{"compound": "reaction NiHBr(g) → NiBr(g) + H(g)", "method": "ωB97M-V//ωB97X-D3(BJ)", "remark": "not checked against measurements", "BDE(0 K) [eV]": 2.26}
{"compound": "gas-phase dissociation Ti(iPr)Cl3 → TiCl3 + iPr", "method": "PBE0-D3(BJ)//ωB97X-D3(BJ)", "remark": "not checked against measurements", "BDE(0 K) [eV]": 1.92}
{"compound": "the gas-phase dissociation SiF2(NHMe) → SiF2 + NHMe", "method": "r²SCAN-D4//ωB97X-D3(BJ)", "remark": "not checked against measurements", "BDE(0 K) [eV]": 2.42}
{"compound": "the gas-phase dissociation Co(CO)2(NO)(PH3) → Co(CO)(NO)(PH3) + CO", "method": "r²SCAN-D4//ωB97X-D3(BJ)", "remark": "not checked against measurements", "BDE(0 K) [eV]": 2.03}